Calculated properties

Formula  Symmetry  System  Functional  Result
Na2BeGeCl6  R3, rhombohedral  -  r²SCAN  slope of the VB edge energy vs. temperature at T = 300 K in a fixed cell 1.30 meV/K; VBM ZPR (fixed lattice) 445 meV; VBM renormalization at 300 K without thermal expansion 710 meV
SiTe  Cmc2_1, orthorhombic  at 300 K  r²SCAN+rVV10  phonon frequency at which cumulative κ_lat reaches 50% of the total 57 cm⁻¹; phonon frequency at which cumulative κ_lat reaches 90% of the total 212 cm⁻¹
monoclinic Gd2Mo3O12  -  -  r²SCAN  √⟨u²⟩ per Cartesian component for Gd at 298 K 0.078 Å; √⟨u²⟩ per Cartesian component for Mo at 298 K 0.089 Å; √⟨u²⟩ per Cartesian component for O at 298 K 0.108 Å
InVO4-I  -  hole carriers  r²SCAN + spin-orbit coupling  maximum PF/τ at 300 K 7.6 ×10¹⁰ W/(m K² s); maximum PF/τ at 600 K 13 ×10¹⁰ W/(m K² s); maximum PF/τ at 900 K 16 ×10¹⁰ W/(m K² s)